amorphous In-Ga-Zn oxide (In:Ga:Zn = 3:1:1), O atom (bonded to 2 In and 1 Ga; to 2 In and 2 Ga without the defect; 3.26 Å from the defect) at an O vacancy (charge 0; the missing O was bonded to 2 In and 2 Zn; nearest metals In at 1.6 Å, In at 1.8 Å, Zn at 2.3 Å, Zn at 2.5 Å and Zn at 3.2 Å) / HSE06 on r²SCAN geometries (remark: such values missed their lab check; a learned potential made the glass; includes a lasting rearrangement of the glass) / ¹⁷O NMR quadrupolar coupling parameter C_Q 3.15 MHz
the product complex of the gas-phase ligand exchange Ru(Me-amd)2(CO)2 + SiH(CH3)3 → RuH(Me-amd)(CO)2 + Si(CH3)3(N(C(CH3)(NCH3))(CH3)), singlet; Me-amd: N,N'-dimethylacetamidinate / PBE0-D3(BJ)//ωB97X-D3(BJ) (remark: not checked against measurements) / 298 K enthalpy referenced to the isolated reactants -60.8 kJ/mol
4H-SiC in P6_3mc, Ti_Si-Be_Si associate, 4H polytype, charge -1, spin 1/2, on the hexagonal site of Si and the quasi-cubic site of Si, about C1 symmetry, nucleus: C with 4 Si at 1.89 to 1.90 Å, 2.96 Å from the atom with the most spin / HSE06 / A_iso(¹³C) 11.7 MHz / ¹³C anisotropic hyperfine parameter b (A∥ = a + 2b) 6.42 MHz / spin-up minus spin-down electron count in the atom's Voronoi cell 0.056 electrons / s-orbital spin population in the atom's PAW sphere 0.003 electrons / spin-up minus spin-down p occupation in the atom's PAW sphere 0.034 electrons
Cu in Fm-3m, unsupported (110) film with a thickness of 1.14 nm, made, 9 atomic layers, with 5.5 N atoms/nm² adsorbed in an ordered layer on the top face, 300 K, current along [001] / r2SCAN (remark: not checked against measurements; the adsorbed layer is unstable against desorbing as molecules) / ballistic conductance per unit width at E − EF = -0.2 eV 8.05 G₀/nm / ballistic conductance per unit width at E − EF = -0.1 eV 8.86 G₀/nm / ballistic conductance per unit width at E − EF = +0.1 eV 8.88 G₀/nm / ballistic conductance per unit width at E − EF = +0.2 eV 9.23 G₀/nm
β-Si3N4 in P63/m, B on Si's site next to Mg on Si's site, charge -2, spin 1/2, about Cs symmetry, nucleus: Si with 4 N at 1.72 to 1.74 Å, 1.74 Å from the atom with the most spin / DD-PBE0 on HSE06 geometries (remark: the isotropic part lacks core polarization) / ²⁹Si a_iso 31.8 MHz / anisotropic ²⁹Si hyperfine constant b (A∥ = a + 2b) -0.90 MHz
rutile SnO2 in P4_2/mnm, Zn_Sn, net spin 3 μB at charge +1 and 2 μB at charge 0 / r2SCAN (remark: the same atoms are lower as another defect; one charge would lose its carrier to a band; such values missed their lab check) / free-to-bound emission linewidth at 0 K (electron capture in charge state +1) 0.36 eV
an extra O atom in amorphous Zr41Si11N48, in one cell, at the most stable site, with nearby atoms Si 1.71, Zr 2.24, Zr 2.27, Zr 2.29 Å away, without zero-point energy / RPBE on rescaled r²SCAN geometries (remark: not checked against measurements; the glass itself settled at a site, which makes this unsure; a most stable site has a host atom moved to another place, and a lower one may have been missed; a learned potential made the glass) / solution energy E_sol at the lowest-energy site (per atom, referenced to triplet O2 gas) -4.46 eV
hexagonal La2O3, Sr_La-Si_La associate, charge -2, C1 symmetry / RPBE at r²SCAN's lattice (remark: the structure may be metastable in r2SCAN) / average distance between the defect Si atom and 2 neighboring O atoms 1.734 Å
monoclinic HfO2 in P2_1/c, Li_i-In_Hf associate, charge -1, spin 1/2, about C1 symmetry, nucleus: Hf with 7 O at 2.07 to 2.24 Å and 1 Li at 2.53 Å, with the most spin / r²SCAN on HSE06 geometries (remark: this charge is never the stable one) / spin-up minus spin-down electron count in the atom's Voronoi cell 0.278 electrons
a-In–Ga–Zn–O with cation ratio In:Ga:Zn = 1:1:2, O atom (neighbours Ga at 1.89 Å (which has 4 O), Zn at 2.01 Å (4 O), Zn at 2.03 Å (5 O), In at 2.12 Å (6 O)), defect-free, quenched sample 6, 1 eV broadening, energy scale calibrated to ZnO's measured peak / LAK with a full core hole on r²SCAN geometries (remark: such values missed their lab check; a learned potential made the glass) / onset energy of the oxygen K-edge NEXAFS spectrum at the 0.25 Mb level 532.22 eV / absorption-weighted mean photon energy ⟨E⟩ at the O K edge from 528 to 548 eV 538.82 eV / oxygen K-edge absorption peak energy (1st of 2 peaks) 536.0 eV / energy of the 2nd of 2 maxima in the oxygen K-edge X-ray absorption spectrum 542.9 eV
Zn-Ti co-doped h-BN-like AlN (8.33% Zn, 8.33% Ti of cation sites), constrained to be planar, clamped to the wurtzite phase's (0001) plane at -1% biaxial strain, one quasi-random Al40Zn4Ti4N48 cell / r2SCAN (remark: not checked against measurements) / unit-cell dimension a 3.110 Å / c-axis length 4.539 Å
rock-salt MgO, Ga_Mg-Ga_Mg associate, in its lowest form at each charge / HSE06 (remark: the pair may not be bound; not checked against measurements) / min eig(Pij), elastic dipole tensor, q = +2, EF − E_VBM = 0 (positive for expansion) 0.0 eV / elastic dipole P_mid (intermediate eigenvalue, positive for outward expansion of the crystal), charge +2, EF = VBM 0.2 eV / maximum principal elastic dipole, charge +2, EF − E_VBM = 0 (positive for expansion) 0.8 eV
amorphous In-Ga oxide (In:Ga = 1:5), In atom (bonded to 6 O; 3.96 Å from the defect) at an O vacancy (charge 0; the missing O was bonded to 3 Ga; nearest metals Ga at 1.9 Å, Ga at 2.2 Å, Ga at 2.4 Å, Ga at 2.6 Å and Ga at 3.9 Å) / r2SCAN (remark: such values missed their lab check, which had only other elements; a learned potential made the glass) / ¹¹⁵In nuclear quadrupole coupling constant (C_Q) -198 MHz / electric-field-gradient (EFG) asymmetry η 0.38
a-In–Ga–Zn–O with cation ratio In:Ga:Zn = 2:1:2, O atom (bonded to 2 In and 2 Zn; 2.67 Å from the defect) at an O vacancy holding two H (charge +2; as one H on metal and a hydroxyl; the missing O was bonded to 2 In and 1 Zn; nearest metals In at 1.8 Å, Zn at 2.5 Å, Zn at 2.7 Å, In at 2.8 Å and Zn at 3.2 Å) / HSE06 on r²SCAN geometries (remark: such values missed their lab check; a learned potential made the glass; the structure isn't a minimum in HSE06; includes a lasting rearrangement of the glass) / ¹⁷O NMR quadrupolar coupling parameter C_Q 2.67 MHz
reaction Ru(C2H5)Cp(CO)2* → Ru(C2H5)(CO)2* + (Cp)* on Ru(10-15) precovered with 1.8 (Cp) per nm², 1.69 nm² cell / optB88-vdW//rev-vdW-DF2 (remark: the same calculation in rev-vdW-DF2 missed its lab check on clean surfaces' barriers; the barrier may be far too high, as the path may not begin at the reactant's lowest pose; DFT didn't follow the whole path; it binds differently on the clean surface; the clean surface's value is doubtful) / coverage-induced shift of the transition-state energy from its clean-surface value, both relative to the gas phase 1.00 eV
corundum-type Ga2O3, Cu_Ga, neutral, 2 unpaired electrons, averaged over directions / r²SCAN + T-matrix and Boltzmann transport (remark: this method missed its lab check; leaves out scattering by the defect's spin or reorientation) / lattice thermal conductivity κL (300 K, 1e17 defects/cm³) 16.3 W/(m K) / lattice thermal conductivity at 300 K for a defect concentration of 1 × 10¹⁸ cm⁻³ 16.3 W/(m K) / lattice thermal conductivity κl (300 K, 1e19 defects/cm³) 16.3 W/(m K) / lattice contribution to the thermal conductivity at 300 K with 1 × 10²⁰ defects per cm³ 16.1 W/(m K) / lattice thermal conductivity κL (300 K, 1e21 defects/cm³) 14.7 W/(m K)
uncovered (110) face of molybdenum, C atom (bonded to H and 2 C, and to 2 Mo of the surface; one of 2 alike) of intact adsorbed Ru(acac)3, coverage 0.65 per nm² / RPBE ΔSCF on r²SCAN+rVV10 geometries (remark: not checked against measurements; partly dissociated, with a bond stretched by over 18%; at best metastable, as a reacted form is lower) / shift in C 1s core ionisation energy (binding energy plus adsorbate-free surface work function) relative to carbon attached to 4 H in CH4 gas -2.01 eV
amorphous In-Ga-Zn oxide (In:Ga:Zn = 1:3:6), O atom (neighbours Zn at 1.97 Å (which has 4 O), Zn at 1.97 Å (4 O), In at 2.20 Å (6 O), In at 2.37 Å (6 O)), defect-free, quenched sample 6, 1 eV broadening, energy scale calibrated to ZnO's measured peak / r²SCAN with half a core hole (remark: not checked against measurements; a learned potential made the glass) / oxygen K-edge photoabsorption cross section at peak 1 of 2 1.21 Mb / absolute height of the 2nd of 2 peaks in the oxygen K-edge absorption spectrum 0.99 Mb
V substituting for Si close to the interface of SiO2 with the polar 4H-SiC surfaces, 1.3 Å into the 4H-SiC from interface 2, the C face, (000-1), of 4H-SiC against SiO2, at a site bonded to 4 C, Fermi level at the VBM of 4H-SiC, against bcc V and Si / HSE06 (remark: one site in one model; a hybrid's energy for a metal is a doubtful reference; not checked against measurements) / defect formation energy in charge state +1 0.84 eV / defect formation energy in charge state 0 1.78 eV / defect formation energy in charge state -1 3.95 eV
otherwise clean InAs(110) surface, reaction Cl* + H* → HCl(g) (recombinative desorption) at two top atoms that face each other across a trough (In-Cl and As-H), 1.57 nm² cell / ωB97M-V//r²SCAN+rVV10 (remark: not checked against measurements) / energy change of reaction, final state = separated products 1.05 eV / ΔEr to the adsorbed product state, prior to desorption 0.63 eV / energy required to desorb the gaseous product 0.43 eV
acid-base equilibrium Bi(C4H4O6)(H2O)5⁺ = Bi(C4H3O6)(H2O)3⁰ + 2 H2O + H⁺ in aqueous medium, ligand, in any protonation state: L-tartrate / ωB97M-V/C-PCM//B3LYP-D4 with no outer waters and a literature proton hydration energy (remark: the same calculation in ωB97M-V/SMD missed its lab check) / pKa (25 °C) -3.0
layer of (100)-oriented o-Hf0.5Zr0.5O2 with an amorphous SiO2 underlayer, Si atom (bonded to 3 O at 1.61 to 1.65 Å and 1 Si at 2.38 Å; 1.4 Å from the defect's centre; 5.1 Å into the amorphous SiO2 from the interface) at an O vacancy (charge 0; 5.7 Å into the amorphous SiO2 from the interface) in a stack / HSE06 (remark: one small model of the interface; the alloy is an ordered stand-in) / ground-state IAO charge of Si 1.39 e
the reaction Ni(acac)2(g) + 2 BH3(g) → Ni(s) + 2 BH2OC(CH3)(CHC(CH3)(O))(g) + H2(g), acac: acetylacetonate / rev-vdW-DF2 (remark: this method missed its lab check, putting depositions too far uphill) / reaction energy without zero-point or thermal corrections -4.04 eV / Gibbs reaction energy at 200 °C, all gases at 1 bar each -3.88 eV / Gibbs reaction energy at 300 °C, all gases at 1 bar each -3.85 eV / Gibbs reaction energy at 400 °C, all gases at 1 bar each -3.83 eV
NbP in I4_1md, unsupported (112) film with a thickness of 0.66 nm, made, 6 atomic layers, unlike faces with the top one Nb-terminated, with 3.4 N atoms/nm² adsorbed in an ordered layer on the top face, 300 K, current along [11-1] / RPBE on rescaled r²SCAN geometries (remark: not checked against measurements; functionals differ widely on its moments; very sensitive to the Fermi level) / ballistic conductance per unit width at E − EF = -0.2 eV 1.74 G₀/nm / ballistic conductance per unit width at E − EF = -0.1 eV 1.92 G₀/nm / ballistic conductance per unit width at E − EF = +0.1 eV 2.42 G₀/nm / ballistic conductance per unit width at E − EF = +0.2 eV 3.22 G₀/nm
O vacancy near the HfO2/Ga-terminated GaAs(001) interface, 1.1 Å into the amorphous HfO2 from interface 2, the lower cation-terminated (001) face of GaAs against HfO2, at a site bonded to 1 Ga + 2 Hf / HSE06 (remark: one site in one model) / total spin magnetization in charge state +1 1 μB / shortest Ga-Hf internuclear distance across the vacancy with the defect in charge state +1 3.58 Å / largest local magnetic moment by Hirshfeld analysis, on Ga, charge state +1 0.35 μB
cubic BN (F-43m) with Cd/(Cd+B) = 1.56% (1.3×10²¹ cm⁻³), periodic array of neutral dopants, at the undoped r2SCAN lattice, no spin-orbit coupling / HSE06 on r²SCAN geometries (remark: not checked against measurements) / valence-band velocity renormalisation factor relative to the pristine band, unfolded, at one hole per dopant 0.89 / spectral weight remaining in the unfolded VB where the Fermi level would lie for one hole per dopant 72 % / Cd contribution to the valence band at the one-hole-per-dopant level 2.7 % / undoped valence-band weight on the to-be-substituted atom at EF for a hole density equal to the dopant density 0.3 %
O2 on Cl-precovered Rh(211) (5.6 Cl/nm²), 1.07 nm² cell / optB88-vdW//rev-vdW-DF2 (remark: the same calculation in rev-vdW-DF2 missed its lab check on clean surfaces; an adsorbed state may be short-lived) / Ead (negative = bound) -1.08 eV
near-interface Ga dangling bond (three N neighbours) with an extra F, Si3N4 on polar-face GaN, 0.6 Å into the GaN from interface 1, the Ga face, (0001), of GaN against Si3N4 / HSE06 (remark: one site in one model) / total spin magnetization in charge state 0 0.00 μB / shortest bond length of the F atom, to Ga, charge state 0 1.817 Å / intrinsic atomic orbital charge, F atom, q = 0 -0.55 e
cubic Sc2O3, Ag_i / r2SCAN (remark: the guest may have taken a host atom's site) / Q_Bader(Ag), q = -1 -0.38 e
pristine AlN (10-10) facet, surface N atom (bonded to 3 Al, and to Al of the adsorbate; level with the adsorbate-free surface's top heavy atom; one of 2 alike) beside reacted AlEt3 (split into C4H10Al (on Al and N) and C2H5 (on Al)), coverage 1.08 per nm² / r²SCAN on r²SCAN+rVV10 geometries (remark: other products may be lower) / ground-state Bader charge of N -2.40 e / final-state partial charge on N from Bader analysis, including the charge of the core hole -1.77 e / max–min spread in initial-state N 1s chemical shifts among like atoms 0.23 eV
alpha-Ge, Si_Ge-N_Ge associate, in its lowest form at each charge / DD-r²SCAN / minimum principal component of the elastic dipole tensor for q = 0 (positive = expansive) -15.6 eV / intermediate eigenvalue of the elastic dipole tensor in charge state 0 (positive for lattice expansion) -14.9 eV / elastic dipole tensor, max. principal value (q = 0, > 0 for expansion) 0.2 eV
Ni2Al3(10-11)-Al surface carrying an atomic Ni adlayer, 1.21 nm² cell / r²SCAN+rVV10//rev-vdW-DF2 (remark: not checked against measurements) / E_form per adsorbate (mean, 4.1 nm⁻², μ_Ni = bulk Ni) -0.04 eV / E_form per adsorbate (mean, 6.6 nm⁻², μ_Ni = bulk Ni) -0.01 eV / E_form per adsorbate (mean, 8.3 nm⁻², μ_Ni = bulk Ni) -0.02 eV